DFT results

With LAK on r2SCAN geometries, we obtain for an O atom (bonded to 2 In, 1 Ga and 1 Zn; to 2 In and 1 Zn without the defect; 3.40 Å from the defect) at an O vacancy (charge +2; the missing O was bonded to 1 In, 1 Ga and 1 Zn; nearest metals Zn at 2.2 Å, Ga at 3.0 Å, Zn at 3.4 Å, In at 3.4 Å and Zn at 3.4 Å) in low-density a-InGaZnO₄ (ρ = 5.24 g/cm³) (remark: such values missed their lab check; a learned potential made the glass; the structure isn't a minimum in HSE06; includes a lasting rearrangement of the glass) a NQCC C_Q for ¹⁷O of 5.30 MHz.